r²SCAN gives H_i near the a-Al$_2$O$_3$/a-Si$_3$N$_4$ interface (3.8 Å from interface 2 in a-Si$_3$N$_4$, bonded to 1 N for q = +1 and to 1 Si for q = -1, E$_F$ at the VBM of a-Si$_3$N$_4$, relative to H$_2$ molecules) (remark: one site in one model; not checked against measurements) a formation energy for a defect charge of +1 of -1.43 eV. r²SCAN + T-matrix and Boltzmann transport predicts that arsenic replacing silicon (As$_{\mathrm{Si}}$) in beta-Si$_3$N$_4$ (charge state -3, off-site As (interstitial–vacancy-like), free-carrier scattering neglected, defect concentration 1×10²⁰ cm⁻³, directionally averaged) (remark: this method missed its lab check on dopants that give free carriers; the defect's scattering is probably a little low; this method makes the pure crystal's conductivity far too high) has a κ$_{ph}$ at T = 200 K of 88.5 W m-1 K-1, a κ$_{ph}$ at T = 400 K of 50.7 W m-1 K-1 and a κ$_{ph}$ at T = 600 K of 38.3 W m-1 K-1. r²SCAN predicts that an extra Sb atom in phosphosilicate glass with one P to eight Si (Fermi level at mid-gap) (remark: not checked against measurements; the glass is a bond-switching model) has a thermodynamically stable charge state of 0.00 e. optB86b-vdW on r²SCAN geometries predicts that Ru solute in Ni$_3$Si (Pm$\bar{3}$m) (element-rich limits at μ$_i$ = μ$_i$(pure element) or where a vacancy formation energy reaches zero, other compounds neglected) (remark: the same calculation in r2SCAN missed its lab check; this route is in doubt) has a Ni-rich equilibrium activation enthalpy of diffusion via V_Ni, with its most stable site as the zero of energy of 2.56 eV and an equilibrium activation energy Q for diffusion via Ni vacancies in the Si-rich limit, measured from its lowest-energy site of 1.95 eV. HSE06 gives rhodium replacing hafnium (Rh$_{\mathrm{Hf}}$) in ordered Hf$_{0.5}$Zr$_{0.5}$O$_2$ (Pc) (polar orthorhombic phase, Hf and Zr in alternate (001) planes, charge -2, spin 1/2, about C1 symmetry, nucleus: O with 1 Hf at 2.13 Å, 1 Rh at 2.13 Å and 2 Zr at 2.15 to 2.22 Å, 2.13 Å from the atom with the most spin) a ¹⁷O isotropic hyperfine coupling constant of -10.3 MHz, an anisotropic part b of the ¹⁷O hyperfine interaction (A∥ = a$_{iso}$ + 2b) of -1.66 MHz, a quadrupolar coupling constant χ of oxygen-17 of -1.83 MHz, an EFG asymmetry parameter η of 0.34, a net unpaired spin inside the atomic Voronoi polyhedron of 0.005 electrons and a l = 0 projected spin population in the atom's PAW sphere of 0.001 electrons. ωB97M-V/C-PCM//B3LYP-D4 gives the aqueous cleavage of the B-O bond of [BF3-OSiH3]⁻ (a cluster model of borosilicate glass) by water (helped by H3PO4) (explicit solvation +3 H2O, 1 M etchant, an alternative to the best path found, dissociative) (remark: this method missed its lab check; rough, as a constrained structure stands in for a saddle) a Δ‡G at 25 °C (greatest increase from the reactants or any preceding local minimum) of 147.1 kJ mol⁻¹. harmonic transition-state theory on rev-vdW-DF2 gives the reaction Al(dmap)* → Al* + dmap* on Al/Cu-terminated θ-CuAl2(101) (dmap: 1-dimethylamino-2-propoxide) (remark: this method missed its lab check on barriers; the saddle has no imaginary mode on a rigid slab) a log10(k$_1$/s⁻¹), forward step, T = 200 °C of 2.2, a log10(k$_1$/s⁻¹), forward step, T = 300 °C of 4.1, a log10(k$_1$/s⁻¹), forward step, T = 400 °C of 5.5 and a log10 of the reverse rate constant in s⁻¹ at 300 °C, per site at unit coverages of 7.3. r²SCAN predicts that a Ga atom (with a share of the trapped electrons; neighbours O at 1.88, 1.92 and 2.06 Å; nearest metal Ga at 2.54 Å; 1.38 Å from the defect) at an O vacancy holding one H (charge -1; as H on metal; the missing O was bonded to 3 Ga; nearest metals Ga at 1.4 Å, Ga at 1.5 Å, Ga at 2.6 Å, Ga at 2.8 Å and Ga at 3.4 Å) in amorphous form of Ga$_2$O$_3$ (remark: not checked against measurements; a learned potential made the glass; the structure isn't a minimum in HSE06; metals trap two of the electrons; without the cell's charged background, about 0.2 eV higher per unit of positive charge; with the core hole its sign may differ) has a Ga 1s XPS binding energy shift (initial-state approximation) referenced to the mean of all Ga sites in the defect-free film of 0.09 eV and an initial-state Ga 1s core-level binding energy shift relative to the same atom in the defect-free structure of 0.17 eV.